sodium indate (NaInO$_{2}$) (space group #166), (10$\bar{1}$0) facet, 3.8 Å film by PBE → vacuum work function 5.08 eV
Ta (space group Im-3m), (110) surface, 7.0 Å film by PBEsol → vacuum work function 4.88 eV [measured: work function = 4.82 eV (bcc, single crystal, (110) face)]
ordered Zr$_{0.5}$Ti$_{0.5}$Si (space group #31), (010) facet, 20.1 Å film by LDA → vacuum work function 2.92 eV
ordered W$_{0.5}$Mo$_{0.5}$N (space group #44), (100) facet, 8.6 Å film by LDA → vacuum work function 4.48 eV
PdTiSi$_{2}$ (space group #31), (100) facet, 7.8 Å film by PBEsol → vacuum work function 4.48 eV
GaBi, (110) film, about 13 Å thick by PBEsol → vacuum work function 4.12 eV
SnInAg (space group #156), (11$\bar{2}$0) facet, 5.0 Å film by LDA → vacuum work function 4.26 eV
InTl (space group #74), (110) facet, 8.4 Å film by PW91 → vacuum work function 3.60 eV
C49-titanium disilicide, (001) facet, 7.1 Å film by LDA → vacuum work function 4.67 eV [measured: TiSi2 (Fddd): work function = 3.95 eV]
Ti2Mo3, (100) film, about 13 Å thick ({211} on the underlying cubic axes), with Ta for the outermost Ti by PBEsol → vacuum work function 3.90 eV
nickeline (nickel arsenide) (space group #194), (10$\bar{1}$0) facet, 15.6 Å film by r2SCAN → vacuum work function 5.03 eV
NiCoSi$_{2}$, (010) film, about 12 Å thick (on the ordered crystal's own axes), with Ir for the outermost Co by PW91 → vacuum work function 4.15 eV